Calculated properties

At the transition-state theory on r2SCAN+rVV10 level, the reaction Hf(NMe2)4 → C8H23HfN4* + H* (by C-H scission; Hf(NMe2)4 = tetrakis(dimethylamido)hafnium) at a full inhibitor layer of acetic acid (bound by AcOH → C2H3O* + O* + ½ H2; 3.9 per nm²) on bare Mo(110) slab (cell footprint 1.54 nm², gas pressure set to 10 Pa) (remark: not checked against measurements; a product has no bond to the surface, and might desorb; assumes that the H is carried off; with estimated vibrations) shows a common logarithm of the net per-site reaction rate in s⁻¹ at 150 °C, competition from other reactions ignored of -4.3, a common logarithm of the net per-site reaction rate in s⁻¹ at 250 °C, competition from other reactions ignored of -4.7 and a common logarithm of the net per-site reaction rate in s⁻¹ at 350 °C, competition from other reactions ignored of -4.9.
At the transition-state theory on optB88-vdW//r2SCAN+rVV10 level, the reaction [C5H9O2]* + Ru(tmm)(CO)3 → [C5H9O2]Ru(tmm)(CO)2* + CO (Ru(tmm)(CO)3 = tricarbonyl(trimethylenemethane)ruthenium) at a full inhibitor layer of pivalic acid (bound by tBuCOOH + OH* → C5H9O2* + H2O; 2.8 per nm²), less one molecule per cell, on amorphous SiO2 with 4.1 OH per nm² (1.45 nm² cell, gas at 10 Pa) (remark: not checked against measurements; an unconfirmed saddle; one patch of a glass that a learned potential made; the slab has a lower form; with estimated vibrations) shows a common logarithm of the net per-site reaction rate in s⁻¹ at 150 °C, competition from other reactions ignored of -10.7, a common logarithm of the net per-site reaction rate in s⁻¹ at 250 °C, competition from other reactions ignored of -8.8 and a common logarithm of the net per-site reaction rate in s⁻¹ at 350 °C, competition from other reactions ignored of -7.5.
According to transition-state theory on HSE06-D3(BJ)//r2SCAN+rVV10, the reaction N-H* + Hf(OtBu)4 → N-Hf(OtBu)3* + tBuOH (Hf(OtBu)4 = tetrakis(tert-butoxo)hafnium) at a full inhibitor layer of acetic acid (bound by AcOH + NH2* → C2H3O2* + NH3; 4.3 per nm²) on a-Si$_{3}$N$_{4}$ surface bearing 4.3 NH$_{2}$ groups and 4.3 NH groups per nm² (cell footprint 1.16 nm², gas pressure set to 10 Pa) (remark: not checked against measurements; crowded by its periodic images; from a constrained structure, not a true saddle; its edge-sharing tetrahedra may be unusually reactive; one patch of a glass that a learned potential made; the slab has a lower form; with estimated vibrations) has a common logarithm of the net per-site reaction rate in s⁻¹ at 150 °C, competition from other reactions ignored of -28.9, a common logarithm of the net per-site reaction rate in s⁻¹ at 250 °C, competition from other reactions ignored of -24.7 and a common logarithm of the net per-site reaction rate in s⁻¹ at 350 °C, competition from other reactions ignored of -21.9.
At the transition-state theory on rev-vdW-DF2//r2SCAN+rVV10 level, the reaction [C2F3O2]* + MoO2Cl2 → Cl* + [C2F3O2]MoO2Cl* at a full inhibitor layer of CF3COOH (bound by CF3COOH + OH* → C2O2F3* + H2O; 3.6 per nm²) on amorphous Al2O3 with 7.2 OH per nm² (1.11 nm² cell, gas at 10 Pa) (remark: not checked against measurements; a chelated product may be lower; one patch of a glass that a learned potential made; other bonds change too; the product can fall back, so it assumes a further step that takes 1 s; the slab has a lower form; with estimated vibrations) shows a common logarithm of the net per-site reaction rate in s⁻¹ at 250 °C, competition from other reactions ignored of -18.6, a common logarithm of the net per-site reaction rate in s⁻¹ at 400 °C, competition from other reactions ignored of -17.5 and a common logarithm of the net per-site reaction rate in s⁻¹ at 550 °C, competition from other reactions ignored of -16.8.
According to transition-state theory on r2SCAN+rVV10, the reaction Hf(NMe2)4 → C8H23HfN4* + H* (by C-H scission; Hf(NMe2)4 = tetrakis(dimethylamido)hafnium) at a full inhibitor layer of trimethoxy(phenyl)silane (bound by SiPh(OMe)3 → SiC9H13O3* + ½ H2; 1.3 per nm²) on bare W(110) slab (cell footprint 1.48 nm², gas pressure set to 10 Pa) (remark: not checked against measurements; assumes that the H is carried off; other bonds change too; with estimated vibrations) has a common logarithm of the net per-site reaction rate in s⁻¹ at 150 °C, competition from other reactions ignored of -1.9, a common logarithm of the net per-site reaction rate in s⁻¹ at 250 °C, competition from other reactions ignored of -2.8 and a common logarithm of the net per-site reaction rate in s⁻¹ at 350 °C, competition from other reactions ignored of -3.4.
According to transition-state theory on HSE06-D3(BJ)//r2SCAN+rVV10, the reaction O-[C4H12NSi]* + MoCl5 → O-MoCl4* + [C4H12NSi]Cl at a full inhibitor layer of bis(dimethylamino)dimethylsilane (bound by SiMe2(NMe2)2 + H* → SiC4H12N* + C2H7N; 1.4 per nm²) on Cu$_{2}$O(100) with 5.6×10¹⁴ cm⁻² bridging OH (copper native oxide model) (cell footprint 1.43 nm², gas pressure set to 10 Pa) (remark: not checked against measurements; its electronic state is in doubt; with estimated vibrations) has a common logarithm of the net per-site reaction rate in s⁻¹ at 250 °C, competition from other reactions ignored of -9.3, a common logarithm of the net per-site reaction rate in s⁻¹ at 400 °C, competition from other reactions ignored of -4.2 and a common logarithm of the net per-site reaction rate in s⁻¹ at 550 °C, competition from other reactions ignored of -1.2.
At the transition-state theory on r2SCAN+rVV10 level, the reaction SiMe3Cl → SiC3H9* + Cl* (SiMe3Cl = chlorotrimethylsilane) on bare (100) face of TiN (cell footprint 1.16 nm², gas pressure set to 10 Pa) (remark: this method missed its lab check on sticking probabilities; its electronic state is in doubt; with estimated vibrations) shows a common logarithm of the net per-site reaction rate in s⁻¹ at 150 °C, competition from other reactions ignored of -5.0, a common logarithm of the net per-site reaction rate in s⁻¹ at 250 °C, competition from other reactions ignored of -4.1, a common logarithm of the net per-site reaction rate in s⁻¹ at 350 °C, competition from other reactions ignored of -3.5 and a common logarithm of the net per-site reaction rate in s⁻¹ at 450 °C, competition from other reactions ignored of -3.2.
According to transition-state theory on r2SCAN+rVV10, the reaction HfCl4 → HfCl3* + Cl* at a full inhibitor layer of acetylacetone (enol) (bound by Hacac → C5H7O2* + ½ H2; 2.7 per nm²) on bare Cu(111) (1.48 nm² cell, gas at 10 Pa) (remark: not checked against measurements; the inhibitors move aside, over an unknown barrier; with estimated vibrations) has a common logarithm of the net per-site reaction rate in s⁻¹ at 150 °C, competition from other reactions ignored of 4.2, a common logarithm of the net per-site reaction rate in s⁻¹ at 250 °C, competition from other reactions ignored of 4.1 and a common logarithm of the net per-site reaction rate in s⁻¹ at 350 °C, competition from other reactions ignored of 4.1.